At the r²SCANh level, Ta$_{2}$CdBa$_{3}$O$_{9}$ (P$\bar{3}$m1) shows a formation energy from the elements of -3.1 eV per atom.

At the PBE level, ThCr2Si2-type LuIr2Si2 (I4/mmm) shows a formation energy from the elements of -1.0 eV per atom.

At the PBE0 level, Hf$_{2}$SrBa$_{2}$O$_{7}$ (I4/mmm) shows a formation energy from the elements of -3.3 eV per atom.

According to r²SCAN, ordered Na$_{0.5}$Li$_{0.5}$MnF$_{3}$ (Pc) has a formation energy from the elements of -2.9 eV per atom.

At the r²SCAN+rVV10 level, FeSeBr (Pca2$_{1}$) shows a formation energy from the elements of -0.4 eV per atom.

At the r²SCAN+rVV10 level, Hf$_{2}$LaRbO$_{6}$ (Cmmm) (without spin polarization) shows a formation energy from the elements of -3.6 eV per atom.

At the r²SCAN+rVV10 level, ReAg$_{2}$Br$_{6}$ (R$\bar{3}$) shows a formation energy from the elements of -0.4 eV per atom.

At the r²SCAN+rVV10 level, IrSn$_{2}$TlS$_{6}$ (R$\bar{3}$) shows a formation energy from the elements of -0.6 eV per atom.